DFT results

crystal, space group, case, method, remark, result
rutile SnO2, P42/mnm, "C substitutional on O (C_O), charge +4, C relaxed off the site, like an interstitial beside a vacancy, no free-carrier scattering, 1e20 defects/cm³", r2SCAN + T-matrix and Boltzmann transport, this method missed its lab check on dopants that give free carriers; the defect's scattering is probably a little low, lattice thermal conductivity perpendicular to the c axis at room temperature 16.1 W/m-K; lattice contribution to the thermal conductivity in the c direction at room temperature 23.6 W/m-K
Ru(0001)-(2×2) with 0.25 ML of O in hcp sites, -, "Cl atom (bonded to Si, and to Ru of the surface) of intact adsorbed SiCl4, coverage 0.99 per nm²", r2SCAN ΔSCF on r2SCAN+rVV10 geometries, "not checked against measurements; at best metastable, as a reacted form is lower", "Cl 2p3/2 XPS chemical shift referenced to Cl bonded to Si in the free SiCl4 molecule after addition of the adsorbate-free surface's work function -1.23 eV; Cl 2p3/2 BE shift, initial-state part (adsorbate-free surface WF added, reference: Cl bonded to Si in gas-phase SiCl4) 1.19 eV; Cl 2p3/2 BE shift due to final-state effects, referenced to Cl bound to Si in SiCl4 vapor (WF of the adsorbate-free surface added to the BE) -2.42 eV"
reaction [Ni(C5H7O2)(H2O)4]⁺(aq) ⇌ [Ni(C5H7O2)(OH)(H2O)3](aq) + H⁺(aq), -, "ligand, in any protonation state: acetylacetonate", ωB97M-V/SMD//B3LYP-D4 with 12 explicit outer waters, this method missed its lab check; the method's mean absolute error on like measurements is 1.6 log units, pKa (25 °C) 7.9; ΔG° of reaction at 25 °C 45.2 kJ/mol
interstitial H at the Σ11 (113)[1-10] symmetric tilt grain boundary in L12 Al3Sc, -, 1.81 solute atoms per nm², r2SCAN, -, shortest H-Al contact 1.74 Å; shortest H-Sc contact 1.86 Å; QTAIM (Bader) atomic charge of the H solute -0.87 e; solute-induced expansion normal to the boundary (relative to the clean boundary) 0.04 Å
free pair of neutral copper and barium atoms, -, "lowest electronic state found, relative to the separate atoms", scalar-relativistic CCSD(T), not checked against measurements, interaction energy at a separation of 0.45 Å 3202.8 eV; interaction energy at a separation of 0.5 Å 2291.5 eV; interaction energy at a separation of 0.6 Å 1266.4 eV; interaction energy at a separation of 0.7 Å 744.0 eV; interaction energy at a separation of 0.8 Å 444.2 eV; interaction energy at a separation of 0.9 Å 265.5 eV
"wurtzite Al0.704Sc0.296N, 180° domain wall, (21-30) wall plane", -, "an IDB* with a kink every 2½ cells, whose step moves those kinks, one random arrangement of 216 sites", r2SCAN on r2SCAN+rVV10 geometries, not checked against measurements, areal energy density of the domain wall 224 mJ/m²
"orthorhombic ZrO2 (space group Pbca, antipolar)", -, "clamped to the polar phase's (001) plane at 0% biaxial strain, in its own lowest orientation", r2SCAN, not checked against measurements, short lattice constant of the pseudocubic cell 5.047 Å; intermediate pseudocubic lattice parameter 5.072 Å; longest pseudocubic lattice parameter 5.286 Å
amorphous InGaZnO_x (In/Ga/Zn molar ratio 2/1/2), -, "O atom (bonded to 1 Ga and 3 Zn at 1.94 to 2.07 Å), defect-free, quenched sample 3", LAK on r2SCAN geometries, such values missed their lab check; a learned potential made the glass, C_Q (e²qQ/h) of ¹⁷O -1.62 MHz
NiAl(110)/α-quartz SiO2(0001) CSL heterointerface (O-terminated SiO2) with interstitial N, -, "most stable site, one solute atom per 1.74 nm², matched at 15:8 surface cells, rotated by 30°, SiO2 strained by 2.9% and 0.8%", r2SCAN, "an idealized interface, with no sites tried inside the SiO2; the partner has distorted", shortest N-Si distance from the solute 1.70 Å; shortest N-Ni distance from the solute 1.83 Å; shortest N-Al distance from the solute 2.10 Å; QTAIM charge of the N solute -1.86 e; Voronoi atomic volume of segregated N 12.0 Å3
vacancy of W in free-standing monolayer WSSe (Janus 2H), -, -, HSE06, "the spin is unsure; may be a broken-symmetry spin state; such sites, shapes and spins missed their lab check", "μ_spin, net, at charge -2 0.0 Bohr magnetons"
"CpH adsorbed on hydroxylated α-Al2O3(0001), with 15.3 bridging OH per nm²", -, "coverage 0.73 per nm², intact", r2SCAN+rVV10, not checked against measurements, adsorption energy E_ads (negative = exothermic) -0.54 eV
gas-phase dissociative ionization e⁻ + Ru(CO)4(NMe3) → Ru(CO)4 + NMe3⁺ + 2 e⁻, -, -, B2GP-PLYP-D3(BJ)//ωB97X-D3(BJ), not checked against measurements, thermochemical threshold at 0 K 8.88 eV
gas-phase electron-impact dissociative ionization FeI(CO)2 + e⁻ → I⁺ + Fe(CO)2 + 2e⁻, -, -, ωB97M-V//ωB97X-D3(BJ), "not checked against measurements; the double hybrid and the other functionals disagree; includes a large, rough spin-orbit shift", thermochemical threshold at 0 K 13.36 eV
Al2O3-covered GaN(0001), -, O atom (bonded to 1 Al at 1.78 Å and 1 Ga at 1.85 Å with an angle of 121°; 0.9 Å into the amorphous Al2O3 from the interface at the Ga face (0001) of GaN) in a stack, r2SCAN ΔSCF on HSE06 geometries, atoms' shifts narrowly missed their lab check; one small model of the interface; the glass has partly ordered, O 1s chemical shift from the average binding energy in the bulk-like region of the amorphous Al2O3 -1.48 eV
WCl6 + AlI3 → WCl5I + AlClI2 (gas-phase ligand exchange), -, -, transition-state theory with Eckart tunneling on PBE0-D3(BJ)//ωB97X-D3(BJ), not checked against measurements, log10 k_HPL at 100 °C (k in cm³/molecule/s) -16.9; log10 k_HPL at 200 °C (k in cm³/molecule/s) -16.6; log10 k_HPL at 300 °C (k in cm³/molecule/s) -16.3; log10 k_HPL at 400 °C (k in cm³/molecule/s) -16.2
Ta(CH3O)(NH3) adsorbed on N-terminated ε-TaN(10-11), -, -, optB88-vdW//rev-vdW-DF2, the same calculation in rev-vdW-DF2 missed its lab check, "formation energy with Ta(s), CH4(g), H2O(g), NH3(g) and H2(g) as reference species -1.47 eV"
amorphous In-Ga-Zn oxide (In:Ga:Zn = 1:3:2), -, "Zn atom (bonded to 4 O at 1.91 to 2.14 Å), defect-free, quenched sample 5", r2SCAN with semicore states, such values missed their lab check; a learned potential made the glass, C_Q(⁶⁷Zn) 31.1 MHz
"fluorinated monoclinic HfO2(-111), with 18.3 F per nm²", -, "ligand transfer F* + Zn(C2H5)2 → C2H5* + ZnF(C2H5), which hands C2H5 to a top Hf atom (originally bonded to 5 F and 3 O), 1.31 nm² cell", transition-state theory on rev-vdW-DF2//r2SCAN+rVV10, "r2SCAN+rVV10 missed its lab check on barriers; a higher saddle may lie on the way; the products lie above the transition state; the starting site has a lower form; the surface is metastable, as it has a lower form", "log10 of the rate of passing over the activation barrier in s⁻¹ per available site, gas reactant at 1 Torr, 150 °C 1.8; log10 of the rate of passing over the activation barrier in s⁻¹ per available site, gas reactant at 1 Torr, 250 °C 1.5; log10 of the rate of passing over the activation barrier in s⁻¹ per available site, gas reactant at 1 Torr, 350 °C 1.4; log10 of the rate coefficient in s⁻¹ for crossing the activation barrier from the adsorbed state, 150 °C 9.4; log10 of the rate coefficient in s⁻¹ for crossing the activation barrier from the adsorbed state, 250 °C 10.0; log10 of the rate coefficient in s⁻¹ for crossing the activation barrier from the adsorbed state, 350 °C 10.4"
gaseous GeCl3SiHCl2, -, -, ωB97X-D3(BJ), -, magnitude of the dipole moment 1.92 D
amorphous In-Ga-Zn oxide (In:Ga:Zn = 3:1:2), -, "Zn atom (neighbours O at 1.94, 1.96, 2.11 and 2.18 Å; H at 1.78 Å; nearest metal Ga at 3.00 Å; 1.77 Å from the defect) at an O vacancy holding one H (charge +1; as H on metal; the missing O was bonded to 2 In, 1 Ga and 1 Zn; nearest metals Zn at 1.8 Å, In at 2.0 Å, In at 2.1 Å, Ga at 2.8 Å and Ga at 3.5 Å)", r2SCAN, "not checked against measurements; a learned potential made the glass; without the cell's charged background, about 0.2 eV higher per unit of positive charge; with the core hole its sign may differ", initial-state contribution to the Zn 1s binding energy shift from the average over Zn atoms in the defect-free film 0.22 eV; initial-state Zn 1s core-level shift (CLS) from the same atom's binding energy in the pristine structure 0.26 eV
amorphous InGaZnO4, -, "O atom (neighbours Ga at 1.92 Å (which has 4 O), Zn at 1.97 Å (4 O), In at 2.13 Å (5 O), Zn at 2.25 Å (5 O); 2.48 Å from the defect) at an O vacancy (charge 0; the missing O was bonded to 3 In and 1 Ga; nearest metals Ga at 1.8 Å, In at 2.0 Å, In at 2.3 Å, In at 2.6 Å and Ga at 3.6 Å), 1 eV broadening, energy scale calibrated to ZnO's measured peak", LAK with a full core hole on r2SCAN geometries, such values missed their lab check; a learned potential made the glass; it may ionize in a larger cell, oxygen K-edge photoabsorption onset (defined by σ reaching 0.25 Mb) 531.49 eV; O K-edge absorption centroid position in the 528–548 eV window 538.59 eV; energy position of peak 1 of 2 in the O K-edge X-ray absorption near-edge structure 534.1 eV; absorption peak position E_peak at the O K edge (peak 2 of 2) 540.4 eV
3-layer MoSe2 nanosheet with AbA BaB AbA interlayer registry, -, "sites lettered from the bottom, anions in capitals", optB86b-vdW, not checked against measurements, average electrostatic potential at the atoms of layer 2 relative to those of layer 1 (layers numbered from the bottom) 8.8 mV; average electrostatic potential at the atoms of layer 3 relative to those of layer 2 (layers numbered from the bottom) -8.8 mV
amorphous indium-gallium oxide (1:1 In:Ga), -, "O atom (bonded to 4 In; 3.61 Å from the defect) at interstitial H (charge +1; as a hydroxyl; nearest metals In at 2.6 Å, In at 2.7 Å, In at 2.7 Å, In at 3.0 Å and Ga at 3.0 Å)", r2SCAN, such values missed their lab check; a learned potential made the glass; includes a lasting rearrangement of the glass, C_Q (e²qQ/h) of ¹⁷O 2.67 MHz; EFG asymmetry parameter η 0.69
gaseous Mg(OH)(OiPr), -, name: hydroxo(isopropoxo)magnesium, ωB97M-V//ωB97X-D3(BJ), -, contribution of magnesium 3s atomic orbitals to the molecular orbital holding the excess electron in the relaxed anion 58 %; contribution of oxygen 2p atomic orbitals to the molecular orbital holding the excess electron in the relaxed anion 6 %; portion of the geometry-optimised anion's extra-electron orbital falling outside the shells occupied in the free atoms 32 %; RMS radius of the excess-electron orbital in the relaxed anion 2.6 Å